ordered Mg0.25Cd0.25Zn0.5Se (space group I-42m, #121), Ag on the Mg site (Ag_Mg), 1 in 5 | DFT (PBEsol) | substitution energy E_sub 3.02 eV
NiCu (001) surface (space group C2/m, #12), 8.5 Å film | EAM (force field) | surface energy 1.73 J/m2
Bi2S3 (0001) surface (space group R-3c, #167), 9.3 Å film | r²SCAN+D4 | electron affinity 3.49 eV
SnWO5 (space group C2, #5), Al on the Sn site (Al_Sn), 1 in 4 | r2SCAN meta-GGA | net spin magnetisation per cell 1 Bohr magnetons | largest local magnetic moment (spin contribution) 0.707 Bohr magnetons
LaNbO4 (010) surface (space group P2/c, #13), 17.0 Å film | HSE06 hybrid DFT | electron affinity 2.81 eV
BeCu2SiTe4 (space group I-42m) | PET-OMAD-S (machine-learned potential) | incompressibility 59 GPa
rhombohedral MoB2, W on the Mo site (W_Mo), 1 in 8 | DFT (PBEsol) | DOS near E_F (about ±0.4 eV) 0.290 states/eV per atom
LiYB4H16 (space group P-42m, #111), neutral F interstitial (F_i), 44-atom cell | HSE06+D3(BJ) | calculated widest gap in the density of states around E_F 6.330 eV | calculated occupied-unoccupied gap 0.404 eV | net spin magnetisation per cell 1 Bohr magnetons | largest local magnetic moment (spin contribution) 0.055 Bohr magnetons
EuAuZn2Ge (space group Fmm2, #42) | r2SCAN meta-GGA | polycrystalline longitudinal elastic wave velocity v_l 3.716 km s⁻¹ | S-wave velocity of the polycrystalline material 1.978 km s⁻¹ | Debye temperature from elastic constants 243.1 K
Ta3IrRh2 (space group P4/mmm), neutral Ta vacancy (next to 4 Ir, 4 Rh and 4 Ta), 24-atom cell, from the pure elements | DFT (PBEsol) | ΔE_f 2.62 eV
Sc3Au2Ga4 (001) surface (space group C2/m, #12), 14.6 Å film | SG4 (remark: doubtful: it includes the strain energy of another functional's geometry) | surface energy 1.25 J/m2
Nb3S4 (space group P6_3/m, #176) | DFT (PBEsol) | DOS near E_F (about ±0.4 eV) 0.409 states/eV per atom
Au8In2Ge (001) surface (space group Immm, #71), 11.8 Å film | r2SCAN meta-GGA | work function 4.41 eV
SrRh6GeAs3 (space group P-6m2, #187) | HSE06 hybrid DFT | DOS near E_F (about ±0.4 eV) 0.343 states/eV per atom
BaIr2Sn2 (space group Cmme, #67), Pt on the Ir site (Pt_Ir) (4-fold site), 1 in 12 | optB88-vdW (remark: doubtful: it includes the strain energy of another functional's geometry) | substitution energy E_sub -0.69 eV
Ba4MgIn (space group P4/mmm, #123) | r²SCAN+SOC | volume per atom 49.2 Å³ per atom
Sr3Pt7Au2 (space group C2/m), Cd substituting for Au, 1 in 6 | DFT (PBEsol) | DOS near E_F (about ±0.4 eV) 0.525 states/eV per atom
ordered Na0.25Li0.75TiIrSn (space group P-43m, #215) | DFT-LDA (remark: doubtful: it includes the strain energy of another functional's geometry) | E_mix (ref. LiTiIrSn and NaTiIrSn, both F-43m) 6.212 meV per atom
Ca4PS2Cl (space group I4/mmm, #139) | DFT (PBEsol) | ΔH_f -1.95 eV/atom
FeAl6 (space group Cmcm, #63), Sn on the Al site (Sn_Al) (site 1 of 3), 1 in 24 | r2SCAN meta-GGA | a-axis length 7.393 Å | b lattice parameter 6.443 Å | c-axis length 8.801 Å | mean distance between the dopant and its 11 nearest neighbours 2.832 Å | relative change in volume per atom 2.092 %
BaCaLa (100) surface (space group P4/nmm, #129), 7.8 Å film | r2SCAN meta-GGA | work function 2.58 eV
TaNb2Mo2Si10 (space group Fmmm) | r²SCAN+D3(BJ) | DOS near E_F (about ±0.4 eV) 0.265 states/eV per atom
BaTeI (space group Immm), (010) surface, 13.0 Å film | HSE06 hybrid DFT | calculated minimum vertical band gap 2.225 eV
MgLa2Rh3Ge4 (space group P-4m2, #115), K on the La site (K_La), 1 in 8 | LAK (remark: doubtful: it includes the strain energy of another functional's geometry) | substitution energy E_sub 2.86 eV
Mg2AlBiO6 (space group R3, #146), neutral Mg-site vacancy (V_Mg) (site 2 of 2), 40-atom cell, from the pure elements | DFT (PBEsol) | ΔE_f 8.81 eV
Mg5Zn (110) surface (space group P4/mmm, #123), 6.7 Å film | DFT-LDA | DOS near E_F (about ±0.2 eV) 0.480 states/eV per atom
RuRh3, film with its surfaces parallel to the (100) planes, about 8 Å thick, with Co for the outermost Ru | AM05 | work function 4.76 eV
La2Ni2Au (space group Cmmm, #65) | r2SCAN meta-GGA | volume per atom 21.4 Å³ per atom
ordered CuAlS0.5Se1.5 (space group C2, #5), Co on the Cu site (Co_Cu), 8.33% Co | DFT (PBEsol) | net spin magnetisation per cell 2 Bohr magnetons | largest local magnetic moment (spin contribution) 1.606 Bohr magnetons
Nb10Si6C (space group P-31m, #162), neutral Nb-site vacancy (V_Nb) (site 2 of 3), 34-atom cell | r2SCAN meta-GGA | mean outward NN displacement Δr around the defect -0.100 Å | largest displacement magnitude among host-lattice atoms 0.124 Å
La2Ir4AsP3 (space group P-4m2), Sn substituting for As, 1 in 4 | r²SCAN+SOC (remark: doubtful: it includes the strain energy of another functional's geometry) | substitution energy E_sub 1.55 eV
PdAgZn2 (space group P4/mmm) | DFT (PBEsol) | a-axis length 2.881 Å | c-axis length 6.985 Å | crystal density 9.882 g/cm³ | mean nearest-neighbor separation 2.652 Å | shortest interatomic distance 2.619 Å